When CH2C(C)CO adsorbed on Ru(10-15) is calculated with rev-vdW-DF2 (remark: this method missed its lab check), the formation energy relative to CH4(g), H2O(g) and H2(g) is 3.64 eV.
When SiOH* on Mo(110) is calculated with rev-vdW-DF2 (remark: this method missed its lab check), the formation energy relative to H2O(g), SiH4(g) and H2(g) is -2.28 eV.
When substitutional N at the O site in low-density amorphous InGaZnO4 (ρ = 4.75 g/cm³) (on O site, pre-defect bond distances to Ga/In/In = 1.82/2.07/2.17 Å, EC − EF = 0, w.r.t. ½N2 and ½O2) is calculated with HSE06 (relaxed in HSE06) (remark: a learned potential made the glass; not checked against measurements, and a related check on crystals missed; one site in one model), the formation energy of the defect in the +1 charge state is 6.37 eV, the formation energy of the defect in the 0 charge state is 4.68 eV and the formation energy of the defect in the -1 charge state is 4.22 eV.
We ran r2SCAN+rVV10//rev-vdW-DF2 on adsorbed cyclo-CH(O)CHCH2CHCHCH on the (211) surface of rhodium (remark: the same calculation in rev-vdW-DF2 missed its lab check; the slab's lower magnetic state isn't used) and found that its formation energy relative to H2O(g), CH4(g) and H2(g) is 5.66 eV.